Computed values

Q: What does DFT (r2SCAN) give for a KVO2(TeO4)·H2O(100) slab in P21/c, monoclinic?
A: The γ_surf is 0.25 J m⁻².

As measured, CdS (F-43m) has a band gap of 2.42 eV (sphalerite, 298 K).
Task: estimate the hybrid DFT (HSE06) result for zinc-blende cadmium sulfide.
Answer: calculated band-gap energy 2.14 eV

Q: What does DFT (r2SCAN) give for AgInAl4Te8 in C2, monoclinic?
A: The shear modulus G is 17 GPa and the Young's modulus is 44 GPa.

Q: What does DFT (r2SCAN) give for Sc7Au2Te2 in Imm2?
A: The formation energy is -0.86 eV per atom.